[PET-OMat-S (machine-learned potential)] Mo6PtNi2 (space group P-3m1): volume per atom = 14.9 Å³ per atom